First-principles data

At the r2SCAN meta-GGA level, HfZr2SiO8 (I-42m) (at 20 GPa) shows a volume strain εV of -7.096 %.
At the r2SCAN meta-GGA level, rhombohedral TaO (R-3m, No. 166) (at p = 16 GPa) shows a volume strain εV of -5.091 %.
According to r2SCAN meta-GGA, trigonal Hg3SSe2 (P3m1, No. 156) (at p = 4 GPa) has a volume strain εV of -6.340 %.
At the HSE06 hybrid DFT level, trigonal Cd3HgZn2Te6 (P3m1, No. 156) (at p = 1.5 GPa) shows a volume strain εV of -3.285 %.
At the r2SCAN meta-GGA level, tetragonal Mg3BN3 (P4/mmm, No. 123) (at p = 12 GPa) shows a volume strain εV of -7.741 %.
According to r2SCAN+D3(BJ), tetragonal C2HgN2 (I-42d, No. 122) (at p = 1.5 GPa) has a volume strain εV of -9.270 %.
According to r2SCAN meta-GGA, Li3NbO4 (I4/mmm) (at 1.5 GPa) has a volume strain εV of -1.391 %.
At the r2SCAN meta-GGA level, tetragonal Mg2ZnN2 (I4/mmm, No. 139) (at p = 8 GPa) shows a volume strain εV of -5.712 %.
According to r2SCAN meta-GGA, tetragonal AgAlS2 (P-4m2, No. 115) (at p = 0.5 GPa) has a volume strain εV of -0.691 %.
At the r2SCAN meta-GGA level, CuAu-ordered GaAlN2 (P-4m2) (at 12 GPa) shows a volume strain εV of -5.144 %.
At the r2SCAN meta-GGA level, rhombohedral SiGe (R3, No. 146) (at p = 7.5 GPa) shows a volume strain εV of -7.675 %.
According to r2SCAN+D3(BJ), trigonal HfSSe (P3m1, No. 156) (at p = 8 GPa) has a volume strain εV of -13.56 %.
At the HSE06 hybrid DFT level, rhombohedral Cd5S4Se (R3m, No. 160) (at p = 2 GPa) shows a volume strain εV of -3.194 %.
At the r2SCAN meta-GGA level, hexagonal W2GaC (P63/mmc, No. 194) (at p = 1.5 GPa) shows a volume strain εV of -0.654 %.
According to r2SCAN meta-GGA, B2PAs (P-4m2) (at 4 GPa) has a volume strain εV of -2.429 %.
At the HSE06 hybrid DFT level, tetragonal ScAlN2 (P4/mmm, No. 123) (at p = 3 GPa) shows a volume strain εV of -1.234 %.
At the r2SCAN meta-GGA level, tetragonal YCuOSe (P4/nmm, No. 129) (at p = 10 GPa) shows a volume strain εV of -8.817 %.
According to r2SCAN meta-GGA, rhombohedral Cd4Zn3S5Te2 (R3m, No. 160) (at p = 1.5 GPa) has a volume strain εV of -2.528 %.
According to r2SCAN meta-GGA, rhombohedral Sn6Si3Ge (R3m, No. 160) (at p = 3 GPa) has a volume strain εV of -4.688 %.
At the HSE06+D3 level, trigonal Pb2CdI6 (P-31m, No. 162) (at p = 1.5 GPa) shows a volume strain εV of -9.642 %.
According to r2SCAN meta-GGA, tetragonal B7N5P2 (I-4m2, No. 119) (at p = 5 GPa) has a volume strain εV of -1.663 %.
According to r2SCAN meta-GGA, tetragonal Sc3InN4 (I4/mmm, No. 139) (at p = 4.5 GPa) has a volume strain εV of -2.081 %.
At the r2SCAN meta-GGA level, B3N2As (P3m1) (at 6 GPa) shows a volume strain εV of -2.392 %.
According to r2SCAN meta-GGA, rhombohedral CsNa2RhCl6 (R-3, No. 148) (at p = 2 GPa) has a volume strain εV of -11.30 %.